Compound	Space group	System	Method	Remark	Result
cubic HfC	Fm-3m	Fe diffusion via vacancies, Hf-site substitutional–vacancy pair, vacancy also on the Hf site	DFT-r2SCAN	-	Bader charge of Fe (in the lowest state) 0.97 e; magnetic moment of Fe (in the lowest state) 2.94 μB; relaxation volume (in the lowest state) -3.0 Å³; shortest Fe-C distance (in the lowest state) 2.08 Å
oxidation of the Si–Si bond in the silicon cluster model Si(SiH3)F2-SiH3 by HO2⁻ in aqueous solution	-	6 additional explicit water molecules, 1 M etchant, stepwise oxidation	PBE0-D3(BJ)/SMD//B3LYP-D4	this method missed its lab check	Gibbs energy of the reactant complex relative to the separated reactants (25 °C) 17.5 kJ/mol; Gibbs energy of the first intermediate relative to the separated reactants (adduct, 25 °C) 12.9 kJ/mol; Gibbs energy of the second transition state relative to the separated reactants (H transfer, 25 °C) 14.3 kJ/mol; Gibbs energy of the second intermediate relative to the separated reactants (adduct, 25 °C) -30.7 kJ/mol; Gibbs energy of the third transition state relative to the separated reactants (Si-O forms, Si-Si breaks, O-O breaks and H transfer, 25 °C) -13.2 kJ/mol; Gibbs energy of the product complex relative to the separated reactants (25 °C) -561.2 kJ/mol
SiH3 adsorbed on Si-terminated PtSi(011) (axes b < a < c) with 6.3 Cl per nm² adsorbed beforehand	-	supercell area of 1.58 nm²	rev-vdW-DF2	the surface itself rearranges	net Bader charge on the adsorbate 0.39 e; work function change on adsorption -0.03 eV; highest harmonic wavenumber of the adsorbate 2207 cm-1
F absorbed interstitially beneath the Si-terminated (10-11) surface of hexagonal MoSi2	-	F areal density 1.4 nm⁻², energetically preferred site in the top 2.15 Å of the solid	rev-vdW-DF2	-	height of F above the clean surface's top atoms -2.16 Å; distance from F to the nearest Si 1.80 Å; distance from F to the nearest Mo 2.09 Å; Bader charge of F -0.95 e
amorphous InGaZnO4 generated with a cooling rate of 3 K/ps	-	O atom (bonded to 2 In and 1 Zn; 3.79 Å from the defect) at an O vacancy with one H 3.4 Å away (charge -1; as H on metal; the missing O was bonded to 2 Ga and 2 Zn; the metals nearest to the vacant site are Zn at 1.3 Å, Zn at 1.6 Å, Ga at 2.3 Å, In at 2.8 Å and Ga at 3.2 Å)	LAK on r2SCAN geometries	such values missed their lab check; a learned potential made the glass; it may ionize in a larger cell; metals trap two of the electrons, and in HSE06 such forms are almost never as stable as charge +1	quadrupole coupling C_Q of ¹⁷O 4.30 MHz
monoclinic HfO2	P21/c	Al substituting for Hf adjacent to a vacant O site, on O bonded to 3 Hf at 2.08 Å on average, magnetization 0 μB per cell at charge +1 and 1 μB per cell at charge 0	r2SCAN + one-dimensional multiphonon theory with HSE06 coupling	near or past the s-wave limit, so it only shows fast capture; such values missed their lab check badly, and real capture can be far faster	direct multiphonon capture cross-section at 300 K (electron capture at charge +1) 6.6e-14 cm²
rutile MgF2	P42/mnm	Cr in an interstitial position	DFT-HSE06	this charge state isn't settled	distance from the Cr atom to its nearest neighbour, F (charge +3) 1.87 Å; distance from the Cr atom to its nearest neighbour, F (charge +2) 1.90 Å; distance from the Cr atom to its nearest neighbour, F (charge +1) 1.96 Å; distance from the Cr atom to its nearest neighbour, F (charge 0) 1.90 Å; distance from the Cr atom to its nearest neighbour, F (charge -1) 2.11 Å
a-SiO2 with 4.1 surface OH sites per nm²	-	band of the C-H stretch of CH3 bonded to C (one mode per cell) at the reacting site before the step (O)2Hf(NEtMe)2* + H2O → (O)2Hf(NEtMe)(OH)* + HNEtMe (earlier: Hf(NEtMe)4 binds at O-H and loses NEtMe as HNEtMe, then the grafted group loses NEtMe as HNEtMe to another O-H), 1.5 nm² surface cell	DFT-PBEsol	one small patch, and a learned potential made the glass	mean length of the stretching bonds 1.105 Å
interstitial W atom in amorphous hydrogenated silicon carbonitride, a-SiCN:H, containing 21 at.% H	-	q = 0 e, averaged over the simulation cells	DFT-r2SCAN	the glass is a bond-switching model; the guest binds to a flaw of the glass in some cells	Bader charge of W (at the start of migration) 0.76 e; net spin moment (at the start of migration) 1 μB; distance from W to its nearest atom (at the start of migration) 1.82 Å; strain energy of the glass (at the start of migration) 5.22 eV
zinc-blende ZnS(110), with one H2S for each top Zn, a third of them split into SH and H	-	reaction S-H* + Si2Cl6 → S-Si(SiCl3)Cl2* + HCl (first ligand exchange; SiCl3 = trichlorosilyl), 1.22 nm² cell	transition-state theory on ωB97M-V//r2SCAN+rVV10	r2SCAN+rVV10 missed its lab check on barriers; the reference surface relaxed to a lower form	log10 of the rate constant of crossing the barrier in s⁻¹ (from the adsorbed state, 300 °C) 5.6; log10 of the rate constant of crossing the barrier in s⁻¹ (from the adsorbed state, 400 °C) 6.5
NH2/NH-terminated amorphous Si3N4 (4.3 NH2/nm², 4.3 NH/nm²)	-	band of the symmetric N-H stretch of weakly hydrogen-bonded NH2 bonded to Hf and Si (mixed with the symmetric N-H stretch of weakly hydrogen-bonded NH2 bonded to Si; one mode per cell) at the reacting site after the step N-H* + HfCl4 → N-HfCl3* + HCl, 1.2 nm² surface cell	r2SCAN+rVV10	not checked against measurements; one small patch, and a learned potential made the glass; the product may have lower forms	infrared intensity (per cell, field normal to the surface) 0.0 km/mol
O(2×2)/Ru(0001) surface with hcp-site O at 1/4 ML coverage	-	surface Ru atom (bonded to 9 Ru, and to N of the adsorbate; 1.2 Å below the adsorbate-free surface's top heavy atom) beside intact adsorbed MeNH2, adsorbed at an areal density of 0.99/nm²	PBEsol ΔSCF on r2SCAN+rVV10 geometries	its lab check passed, but had no case like this	core-level Ru 3d5/2 binding energy (from the Fermi level, calibrated to one measured line) 279.76 eV; core-level Ru 3d5/2 binding-energy shift (relative to the substrate's own line) -0.23 eV
one Tl interstitial in porous carbon-doped oxide (SiCOH) with a methyl-to-Si ratio of 2/3	-	q = +2 e, Fermi level in mid-gap, arithmetic mean over the global-minimum sites of the cells	HSE06 on r2SCAN geometries	not checked against measurements; the glass is a bond-switching model	solution energy (against a free Tl atom) 2.12 eV
hexagonal La2O3	P-3m1	Al substituting for La adjacent to H in an interstitial position, charge +1, atom: Al with 4 O at 1.79 to 1.80 Å, part of the defect	PBEsol ΔSCF on r2SCAN geometries	such values missed their lab check, which had only other elements	core-level Al 2p binding-energy shift (relative to Al on La's site at charge 0) 0.01 eV
zircon-type HfSiO4	-	Ti substituting for Hf adjacent to a vacant O site, charge -2, spin 1, about Cs symmetry, nucleus: Ti with 6 O at 2.21 to 2.55 Å, part of the defect and with the most spin	DFT-HSE06	transition-metal guests' couplings missed their lab check; much of the isotropic part may be the PAW potential's error; the orbital term is left out, and may be large	isotropic ⁴⁷Ti hyperfine coupling a 36.8 MHz
triclinic Ge4SeS3	P-1	Nb substituting for Ge, ordered-alloy cell, site 2i, S coordination number 3, mean interatomic distance to these S atoms 2.44 Å	DD-RSH-CAM	-	zero phonon line (electron capture at charge +1) 1.10 eV
free-standing (211) slab of antipolar orthorhombic (Pbca) Hf0.5Zr0.5O2 with 5 cation layers	-	4 NH-for-O substitution(s) per 90 Å² surface cell on each side, layer-by-layer Hf/Zr ordering, indices of the 10.0 × 5.2 × 5.1 Å bulk cell	one-shot HSE06 on r2SCAN+rVV10 orbitals and geometries	not checked against measurements; sensitive to the arrangement of H	change in ionisation energy from the bare film (from the bulk band edge, mean of both faces) -0.93 eV
gaseous GeMe2Br2	-	name: dibromodimethylgermane	binary-encounter-Bethe (BEB) theory on Hartree-Fock orbitals with an ωB97M-V threshold	this method missed its lab check	peak total electron-impact ionization cross section 16.6 Å²
the aqueous cleavage of the Ti-O bond of Ti(OH)3-OTi(OH)3 (a cluster model of TiO2) by NH2OH (by its O)	-	3 further explicit waters, etchant at 1 mol/L, a path on which the metal first binds the new group	PBE0-D3(BJ)/SMD//B3LYP-D4	this method missed its lab check; includes the metal's uptake of water; the metal may hold too few waters; forms with a further bridge, which can be much lower, were left out	Gibbs energy of the reactant complex relative to the separated reactants (25 °C) -4.3 kJ/mol; Gibbs energy of the first transition state relative to the separated reactants (Ti-O forms and H transfer, 25 °C) 12.6 kJ/mol; Gibbs energy of the intermediate relative to the separated reactants (with the bond whole and a new group other than water on the metal, 25 °C) -1.0 kJ/mol; Gibbs energy of the second transition state relative to the separated reactants (Ti-O breaks, 25 °C) 42.2 kJ/mol; Gibbs energy of the product complex relative to the separated reactants (25 °C) 22.2 kJ/mol
In dangling-bond defect (2 As + 2 O backbonds) at the Al2O3/InAs(001) interface with In termination	-	1.0 Å into the InAs from interface 1, the upper cation-terminated (001) face of InAs against Al2O3, total charge 0, reaction: In• + HF → In-F + H	HISS + transition-state theory with a kT/h prefactor	one path at one site in one model; the released atom ends up bonded, not free; an end point may not be fully relaxed; may include a change elsewhere in the stack; a carrier stays in the bands, so the reacting atoms have another charge; not checked against measurements	log10 of the zero-point-corrected reverse rate per second (at 125 °C) 8.6; log10 of the zero-point-corrected reverse rate per second (at 400 °C) 10.6
cubic Au	Fm-3m	Si substituting for Au at the (111) coherent twin boundary	PBEsol on rescaled r2SCAN geometries (VASP)	not checked against measurements	segregation energy (on the site nearest the fault plane, negative if bound) -0.038 eV
gaseous GaCl(OH)	-	name: chloro(hydroxo)gallium	binary-encounter-Bethe (BEB) theory on G0W0 levels//ωB97X-D3(BJ)	not checked against measurements	electron-impact ionization rate coefficient (Maxwellian electrons, kT = 2 eV) 2.2e-16 m³/s; electron-impact ionization rate coefficient (Maxwellian electrons, kT = 3 eV) 1.8e-15 m³/s; electron-impact ionization rate coefficient (Maxwellian electrons, kT = 5 eV) 1.2e-14 m³/s; electron-impact ionization rate coefficient (Maxwellian electrons, kT = 10 eV) 5.9e-14 m³/s
aqueous conversion of [WOF4(H2O)]⁻ (distorted octahedral, doublet) to [WOF4]⁻ (square pyramidal, doublet)	-	water gained or lost referenced to the liquid	ωB97M-V/SMD//B3LYP-D4 with no outer waters	not checked against measurements	standard Gibbs energy change at 25 °C 12.4 kJ/mol
monoclinic As2Se3	C2/m	Bi substituting for Se, at the 4i position with 3 As nearest neighbours at 2.58 Å on average	DD-RSH-CAM	a charge may not be stable; this method missed its lab check	highest stable charge 3 e
As_2O≡Ga• centre near the interface of Al2O3 on cation-terminated In0.5Ga0.5As(001)	-	0.5 Å into the In0.5Ga0.5As from interface 2, the lower cation-terminated (001) face of In0.5Ga0.5As against Al2O3, total charge 0, reaction: among the atoms of Ga-H + H′2, a step that breaks In-H and H-H and forms Ga-H, In-O and H-H	HISS	one path at one site in one model; a more direct path may be much lower; not checked against measurements	reverse barrier 0.88 eV
transition state of the gas-phase reaction MoH2Cp2 + cyclo[NHSiH2NHSiH2] → MoH(cyclo[NSiH2NHSiH2])Cp2 + H2	-	singlet path; second reactant: a molecular model of a silazane ring of two Si; surface modeled: silicon nitride	ωB97X-D3(BJ)	-	magnitude of the imaginary frequency 1148 cm-1; Mo-H distance (additional bond between the two reactants) 1.90 Å; Mo-H Mayer bond order (additional bond between the two reactants) 0.27; total Hirshfeld charge on the first reactant's atoms 0.17 e
O vacancy–N complex near the amorphous Al2O3/bixbyite In2O3(001) interface	-	at a depth of 2.4 Å from interface 1 in bixbyite In2O3	DFT-HSE06	one site in one model; the defect moves or rebonds away from this site	net spin moment (charge state +3) 0.00 μB; length of the N atom's shortest bond, to O (charge state +3) 1.415 Å; intrinsic atomic orbital (IAO) charge of the N atom (charge state +3) -0.13 e
amorphous In-Ga-Zn oxide (In:Ga:Zn = 2:1:2)	-	O atom (bonded to 2 In and 1 Ga; 3.11 Å from the defect) at an O vacancy holding one H (charge +1; as H on metal; the missing O was bonded to 1 In, 1 Ga and 1 Zn; nearest metals Ga at 1.7 Å, In at 2.3 Å, Zn at 2.4 Å, In at 3.3 Å and Zn at 3.3 Å)	DFT-r2SCAN	such values missed their lab check; a learned potential made the glass	quadrupole coupling C_Q of ¹⁷O 4.93 MHz; field-gradient asymmetry η 0.19
luzonite Ga3AlAs4	P-43m	Fe on Ga's site, an ordered alloy	DFT-HSE06	this method missed its lab check	highest stable charge 0.00 e; lowest stable charge -1 e
amorphous multicomponent oxide with In, Ga and Zn cations in a mole ratio of 4:2:3	-	metal with a share of the trapped electrons at an O vacancy holding one H (charge -1; with two electrons trapped on metals)	HSE06 on r2SCAN geometries	such values missed their lab check; a learned potential made the glass; most sites may ionize in a larger cell; most sites are probably less stable than at charge +1	size of the quadrupole coupling C_Q of ⁶⁷Zn (mean over 5 sites where that is Zn) 16.8 MHz; size of the quadrupole coupling C_Q of ⁶⁷Zn (lowest of 5 sites where that is Zn) 12.1 MHz; size of the quadrupole coupling C_Q of ⁶⁷Zn (highest of 5 sites where that is Zn) 27.3 MHz; scatter (1σ) of the size of the quadrupole coupling C_Q of ⁶⁷Zn (over 5 sites where that is Zn) 6.1 MHz
Ni3Si	Pm-3m	Ni migration by the vacancy mechanism, self-diffusion	RPBE on r2SCAN geometries	not checked against measurements; an upper bound; activation energies built on it missed their lab check	migration barrier (in all three dimensions) 0.95 eV
HCl* + O* → OH* + Cl* step on the Si/Ti-terminated (0001) facet of Ti5Si3	-	-	harmonic transition-state theory on r2SCAN+rVV10//rev-vdW-DF2	the same calculation in rev-vdW-DF2 missed its lab check on barriers; run without spin, with rev-vdW-DF2's change with spin added; the program warned about an electronic state	log10 of the backward rate constant in s⁻¹ (300 °C, per site at unit coverages) 0.1